Calculated properties

With r²SCAN with HSE06's shift, we obtain for Se₀.₄₇Te₀.₃₉P₀.₁₄ glass (remark: a learned potential made the glass) an index of refraction (n) for 1550 nm light of 3.676.
Calculations on amorphous Ge13S50Se37 with r²SCAN with HSE06's shift (remark: a learned potential made the glass) yield an index of refraction (n) for 1550 nm light of 2.253.
With r²SCAN with HSE06's shift, we obtain for Te₀.₃₇S₀.₃₃Ge₀.₃ glass (remark: a learned potential made the glass) an index of refraction (n) for 1550 nm light of 3.269.
Calculations on Te-Ge-Se glass (40 at.% Ge and 10 at.% Se, balance Te) with r²SCAN with HSE06's shift (remark: a learned potential made the glass) yield an index of refraction (n) for 1550 nm light of 4.358.
Calculations on amorphous Ge20Ga12S38Te30 with r²SCAN with HSE06's shift (remark: a learned potential made the glass) yield an index of refraction (n) for 1550 nm light of 2.921.
Calculations on Sb₀.₄₅S₀.₃₉Ge₀.₁₆ glass with r²SCAN with HSE06's shift (remark: a learned potential made the glass) yield an index of refraction (n) for 1550 nm light of 4.276.
With r²SCAN with HSE06's shift, we obtain for Se₀.₅₅Sb₀.₂₅Ge₀.₁Te₀.₁ glass (remark: a learned potential made the glass) an index of refraction (n) for 1550 nm light of 3.069.
With r²SCAN with HSE06's shift, we obtain for Te₀.₃₉Se₀.₂₇Ge₀.₂₃In₀.₁₁ glass (remark: a learned potential made the glass) an index of refraction (n) for 1550 nm light of 3.472.
With r²SCAN with HSE06's shift, we obtain for S₀.₄₈Ge₀.₃Se₀.₂₂ glass (remark: a learned potential made the glass) an index of refraction (n) for 1550 nm light of 2.164.
Calculations on Te₀.₅Ge₀.₃₂Se₀.₁₃S₀.₀₅ glass with r²SCAN with HSE06's shift (remark: a learned potential made the glass) yield an index of refraction (n) for 1550 nm light of 3.874.
Calculations on As₀.₄₁Te₀.₃₉Sb₀.₁₁Ge₀.₀₉ glass with r²SCAN with HSE06's shift (remark: a learned potential made the glass) yield an index of refraction (n) for 1550 nm light of 4.573.
Calculations on Se₀.₆₂Te₀.₂₅Ge₀.₁₃ glass with r²SCAN with HSE06's shift (remark: a learned potential made the glass) yield an index of refraction (n) for 1550 nm light of 3.073.
Calculations on Te₀.₅₄Ge₀.₄₆ glass with r²SCAN with HSE06's shift (remark: a learned potential made the glass) yield an index of refraction (n) for 1550 nm light of 4.768.
With r²SCAN with HSE06's shift, we obtain for amorphous Ga25Si25S50 (remark: a learned potential made the glass) an index of refraction (n) for 1550 nm light of 2.525.
Calculations on Se₀.₅₂Sb₀.₄Ge₀.₀₈ glass with r²SCAN with HSE06's shift (remark: a learned potential made the glass) yield an index of refraction (n) for 1550 nm light of 3.655.
With r²SCAN with HSE06's shift, we obtain for Ge-Te-Sb glass (30 at.% Te and 20 at.% Sb, balance Ge) (remark: a learned potential made the glass) an index of refraction (n) for 1550 nm light of 5.008.
With r²SCAN with HSE06's shift, we obtain for As₀.₅Te₀.₃₇Sb₀.₁₃ glass (remark: a learned potential made the glass) an index of refraction (n) for 1550 nm light of 4.654.
With r²SCAN with HSE06's shift, we obtain for Se₀.₆₃Te₀.₃₂As₀.₀₅ glass (remark: a learned potential made the glass) an index of refraction (n) for 1550 nm light of 3.862.
Calculations on Se₀.₅₅Ge₀.₂₅Te₀.₂ glass with r²SCAN with HSE06's shift (remark: a learned potential made the glass) yield an index of refraction (n) for 1550 nm light of 2.705.
With r²SCAN with HSE06's shift, we obtain for As₀.₅Te₀.₃₂Sb₀.₀₉Sn₀.₀₉ glass (remark: a learned potential made the glass) an index of refraction (n) for 1550 nm light of 5.116.
Calculations on Se₀.₅Ge₀.₃₁Te₀.₁₉ glass with r²SCAN with HSE06's shift (remark: a learned potential made the glass) yield an index of refraction (n) for 1550 nm light of 2.848.
Calculations on Te₀.₄₉S₀.₂₉As₀.₂₂ glass with r²SCAN with HSE06's shift (remark: a learned potential made the glass) yield an index of refraction (n) for 1550 nm light of 3.801.
Calculations on As-Sb-Se-Te glass (25 at.% Sb, 25 at.% Se and 25 at.% Te, balance As) with r²SCAN with HSE06's shift (remark: a learned potential made the glass) yield an index of refraction (n) for 1550 nm light of 4.086.
With r²SCAN with HSE06's shift, we obtain for amorphous Sb50Ge10Te40 (remark: a learned potential made the glass) an index of refraction (n) for 1550 nm light of 5.568.
Calculations on Te₀.₄₅S₀.₃₆P₀.₁₄Ge₀.₀₅ glass with r²SCAN with HSE06's shift (remark: a learned potential made the glass) yield an index of refraction (n) for 1550 nm light of 3.556.
With r²SCAN with HSE06's shift, we obtain for Sb₀.₅₂Te₀.₃₂Si₀.₁₆ glass (remark: a learned potential made the glass) an index of refraction (n) for 1550 nm light of 5.106.
With r²SCAN with HSE06's shift, we obtain for amorphous Sb32Ge6Se50Te12 (remark: a learned potential made the glass) an index of refraction (n) for 1550 nm light of 3.339.
Calculations on amorphous As20Sb6Se74 with r²SCAN with HSE06's shift (remark: a learned potential made the glass) yield an index of refraction (n) for 1550 nm light of 2.833.
Calculations on Sb₀.₄S₀.₃₇Se₀.₂₃ glass with r²SCAN with HSE06's shift (remark: a learned potential made the glass) yield an index of refraction (n) for 1550 nm light of 2.981.
Calculations on Te₀.₆₉As₀.₁₈Se₀.₁₃ glass with r²SCAN with HSE06's shift (remark: a learned potential made the glass) yield an index of refraction (n) for 1550 nm light of 4.493.
With r²SCAN with HSE06's shift, we obtain for amorphous Ga25Ge15Se60 (remark: a learned potential made the glass) an index of refraction (n) for 1550 nm light of 2.590.
Calculations on Se-Ge glass (40 at.% Ge, balance Se) with r²SCAN with HSE06's shift (remark: a learned potential made the glass) yield an index of refraction (n) for 1550 nm light of 2.819.